{"compound": "Cu21OTe16", "space_group": "Pm", "method": "GGA-PBEsol", "theoretical density [g cm⁻³]": 7.62, "energy relative to the most stable decomposition products [meV/atom]": 39, "DOS(E_F) [per eV per atom]": 0.39}
{"compound": "(211)-oriented La3Pd3Se4 surface", "space_group": "I-43d", "method": "r²SCAN", "surface formation energy [J/m2]": 0.60}
{"compound": "rutile SnO2", "space_group": "P42/mnm", "system": "temperature: 300, mass of: Sn, mass: 72.6", "method": "Boltzmann equation in r2SCAN, with Sn's mass set to 72.6", "orientation-averaged phonon thermal conductivity at 300 K from the Boltzmann transport equation using r²SCAN and a modified mass for one element [W/(m·K)]": 49.95, "largest principal value of the r2SCAN BTE lattice thermal conductivity tensor at 300 K with the mass of one element artificially altered [W/(m·K)]": 65.11, "lattice thermal conductivity along the least conductive direction at 300 K (BTE, r2SCAN, one element's atomic mass modified) [W/(m·K)]": 42.38, "lattice thermal conductivity anisotropy κ_max/κ_min at 300 K with one element's mass changed (BTE, r2SCAN)": 1.54, "mean phonon thermal conductivity of the isotopically pure crystal at 300 K from the Boltzmann transport equation in r2SCAN, with the mass of one element altered [W/(m·K)]": 51.92, "mean phonon Γ/ω at 300 K (r2SCAN BTE, atomic mass of one species altered) [%]": 0.68}
{"compound": "Cu3Ta7O19", "space_group": "P21/m", "system": "temperature: 300", "method": "r2SCAN+U", "r2SCAN+U BTE 4ph share of heat-carrying phonon scattering at T = 300 K [%]": 16.9, "MFP above which phonons contribute half of κ_L at 300 K from the Boltzmann transport equation with r²SCAN+U [nm]": 3.0}
{"compound": "Tl2Sb2O(PO4)2", "space_group": "P-1", "method": "r²SCAN", "theoretical density [g cm⁻³]": 5.25, "energy relative to the most stable decomposition products [meV/atom]": 26, "crystal binding energy relative to isolated atoms [eV atom⁻¹]": 4.58}
{"compound": "Pt7AsS13", "space_group": "P2/m", "method": "HSE", "calculated smallest direct gap [eV]": 1.53}
{"compound": "Rb2CdZn2GeTe6", "space_group": "C2/c", "method": "r²SCAN", "theoretical density [g cm⁻³]": 4.79, "energy relative to the most stable decomposition products [meV/atom]": 16, "crystal binding energy relative to isolated atoms [eV atom⁻¹]": 2.59}
{"compound": "Ca5Zr3Nb2C4O6", "space_group": "R-3m", "method": "r²SCAN", "bulk modulus B [GPa]": 174}
{"compound": "RbHgAlSe3", "space_group": "P21/c", "system": "temperature: 300", "method": "r²SCAN", "c-axis lattice thermal conductivity at 300 K from the Boltzmann transport equation with r2SCAN [W/(m·K)]": 0.55}
{"compound": "K4Tl8La4SeS11", "space_group": "Pm", "method": "r2SCAN+rVV10", "theoretical density [g cm⁻³]": 5.30, "energy relative to the most stable decomposition products [meV/atom]": 31, "crystal binding energy relative to isolated atoms [eV atom⁻¹]": 4.11}
{"compound": "TaNiB2", "space_group": "Pnma", "system": "(113) surface, no spin", "method": "GGA-PBEsol", "work function φ [eV]": 4.64}
{"compound": "(20-23)-oriented B8 barium oxide surface", "method": "r²SCAN", "surface formation energy [J/m2]": 0.66}